Simulation summary

- AuPd2La (Pmma): r2SCAN resistivity times mean free path along worst axis 27.9 ×10⁻¹⁶ Ω m²
- La3GeS2 (P-3m1): r²SCAN+rVV10 resistivity times mean free path along worst axis 28.4 ×10⁻¹⁶ Ω m²
- PdPt12Sn3 (P4/mmm): r2SCAN resistivity times mean free path along worst axis 32.9 ×10⁻¹⁶ Ω m²
- Au4YCa2Ba (R-3m): r2SCAN resistivity times mean free path along worst axis 36.0 ×10⁻¹⁶ Ω m²
- Sr2AuGe2Si (Fmmm): r2SCAN resistivity times mean free path along worst axis 133 ×10⁻¹⁶ Ω m²
- Al4ZnPd3Ca2 (P-4m2): r2SCAN resistivity times mean free path along worst axis 19.1 ×10⁻¹⁶ Ω m²
- BaPrMn2O6 (P4/mmm): r²SCAN+U resistivity times mean free path along worst axis 31.0 ×10⁻¹⁶ Ω m², spin polarisation of current 100 %
- BaAl2Si2 (P-3m1): r2SCAN resistivity times mean free path along worst axis 237 ×10⁻¹⁶ Ω m²